Simulation summary

| formula | space group | system | functional | remark | result |
|---|---|---|---|---|---|
| 4H-SiC | No. 186 | pair made of vanadium substituting for Si and Si on the C site, 4H polytype, charge +2, spin 1/2, on the hexagonal site of C and the hexagonal site of Si, about Cs symmetry, nucleus: Si with 4 C at 1.82 to 1.95 Å and 1 V at 2.42 Å, 2.42 Å from the atom with the most spin, mean of 2 alike | PBEsol on HSE06 geometries | the isotropic part lacks core polarization | isotropic ²⁹Si hyperfine coupling a 2.35 MHz; axial ²⁹Si hyperfine coupling b (A∥ = a + 2b) -1.48 MHz |
| outward diffusion of O at the Al-terminated NiAl(100) surface | - | 1.5 O atoms/nm², from its most stable site up to 2.15 Å deep to that on the surface | RPBE + harmonic transition-state theory on rescaled rev-vdW-DF2 geometries and vibrations | not checked against measurements; run without spin, though it may be magnetic | log10 of the rate constant in s⁻¹ (200 °C) 6.6; log10 of the rate constant in s⁻¹ (300 °C) 7.7; log10 of the rate constant in s⁻¹ (400 °C) 8.5 |
| clean MgO(100) | - | reaction ZnEt2 → ZnEt* + Et* (dissociative adsorption), surface supercell of 1.41 nm² | ωB97M-V//r²SCAN+rVV10 | not checked against measurements | adsorption energy before reaction (negative if bound) -0.90 eV |
| monoclinic HfO2 | P21/c | N on O's site next to Sr on Hf's site, charge +2, spin 1/2, on the O site with 3 Hf at a mean 2.08 Å, about C1 symmetry, nucleus: Sr with 7 O at 2.27 to 3.03 Å and 1 N at 2.99 Å, part of the defect, 2.99 Å from the atom with the most spin | r²SCAN on HSE06 geometries | the isotropic part lacks core polarization | isotropic ⁸⁷Sr hyperfine coupling a 0.49 MHz; axial ⁸⁷Sr hyperfine coupling b (A∥ = a + 2b) -0.11 MHz |
| AlN | No. 186 | Y_Al at an a-type edge threading dislocation, Burgers vector 1/3⟨11-20⟩, line along [0001], glide plane (1-100), core structure: 4 ring, one defect per 10.0 Å of line | DFT-r2SCAN | this method missed its lab check in Si; the clean core has a lower form, which was corrected for | binding energy to the dislocation (positive if they attract, charge 0) 3.62 eV |
| α-cristobalite SiO2(101) with 4.9 single silanols per nm² | - | reaction Mg-O-H* + InMe3 → Mg-O-InMe2* + CH4 (next cycle's ligand exchange; following O-H* + MgCp2 → O-Mg(C5H5)* + CpH and then O-Mg(C5H5)* + H2O → O-Mg(OH)* + CpH; the grafted Mg is bonded to two O and one OH of the surface), 1.63 nm² cell | r²SCAN+rVV10 | the reference surface relaxed to a lower form; the starting fragment isn't quite the equation's | highest occupied level of the slab (after the step, with any gaseous product gone, relative to vacuum) -6.36 eV; lowest unoccupied level of the slab (after the step, with any gaseous product gone, relative to vacuum) -1.39 eV; change in the cell's outward dipole (after the step, with any gaseous product gone, from the surface before the step) -0.10 e Å |
| Cu | No. 225 | decohesion at a (111) layer of ruthenium atoms substituting for copper, Ru coverage of the plane 18.09 atoms nm⁻² or 1 per primitive 1×1 cell, no net cell charge, cleavage through a 2.06 Å interlayer gap | DFT-r2SCAN | not checked against measurements | change in the rigid work of separation per Ru atom (from the pure crystal's) 0.18 eV; peak traction (in rigid separation) 27.5 GPa; relative change in the peak traction (from the pure crystal's) 23.7 % |
| CoH(PF3)4* on Co/Si-terminated CoSi(100) precovered with 5.1 P*/nm² | - | A = 1.56 nm² | rev-vdW-DF2 | - | net Bader charge on the adsorbate -0.10 e; work function change on adsorption -0.01 eV; highest harmonic wavenumber of the adsorbate 1933 cm-1 |